Simulation summary

Crystal & Case & Functional & W 5d share of the orbital emptied by vertical ionization [%] & O 2p share of the orbital emptied by vertical ionization [%] & C 2p share of the orbital emptied by vertical ionization [%] & Root-mean-square radius of the orbital emptied by vertical ionization [Å] \\
\hline
gaseous W(CO)5(thf) & name: pentacarbonyl(tetrahydrofuran)tungsten & ωB97M-V//ωB97X-D3(BJ) & 60 & 23 & 14 & 1.9 \\